First-principles data

At the rVV10 level, BaMnAu2 [P4/mmm, no. 123] shows a DOS near E_F (about ±0.2 eV) of 0.642 states/eV per atom, a Fermi velocity averaged over the Fermi surface of 4.762 10⁵ m/s, a spin polarization P close to the Fermi level of -42.32 % and a maximum local spin moment of 3.899 μ_B. According to PBE+D3(BJ), TaWS4 [Cm, no. 8] has an a-axis length of 12.04 Å, a unit-cell parameter b of 3.227 Å, a unit cell dimension c of 11.21 Å, a density ρ of 7.610 g/cc, an average nearest-neighbor distance of 2.427 Å and a lattice parameter β (conventional cell) of 99.03 deg.